DFT results

| Compound | Space group | Method | Result |
|---|---|---|---|
| Ba3EuI8 | I4/mmm | r2SCAN+rVV10 | site moments (Eu) 6.97 μB |
| Hf2RuCu | P4/mmm | r2SCAN | volume 16.8 Å³/atom |
| BaPd4As2 | Cmmm | r2SCAN | field gradient Vzz (Ba) -6.73 ×10²¹ V/m²; field gradient's asymmetry (Ba) 0.22; quadrupole coupling size (Ba) 38.4 MHz; highest NQR line (Ba) 19.3 MHz; field gradient Vzz (As) 10.1 ×10²¹ V/m²; field gradient's asymmetry (As) 0.43 |
| Zr2Ni2Si | C2/c | r2SCAN | quadrupole coupling size (Ni) 9.43 MHz; highest NQR line (Ni) 4.79 MHz; field gradient Vzz (Si) -1.36 ×10²¹ V/m²; field gradient's asymmetry (Si) 0.12 |
| ScMn6Sn6 | P6/mmm | r2SCAN | electrons per atom (filled shells, Sn 5p) 3.0; band centre from the Fermi level (filled shells, Sn 5p) -3.30 eV |
| BaSc2S4 | Cmcm | r2SCAN | mean Bader basin volume (Ba) 24.7 Å³; mean Bader basin volume (Sc) 10.4 Å³; mean Bader basin volume (S) 28.6 Å³ |
| Sr11InP9 | Iba2 | HSE06 | theoretical least direct gap 2.03 eV; theoretical band gap with spin-orbit coupling 2.02 eV |
| SrCa2InN | P4/mmm | r2SCAN+rVV10 | quadrupole coupling size (Ca) 9.30 MHz; highest NQR line (Ca) 1.99 MHz; field gradient Vzz (In) -12.0 ×10²¹ V/m²; field gradient's asymmetry (In) 0.84; quadrupole coupling size (In) 224 MHz; highest NQR line (In) 35.1 MHz |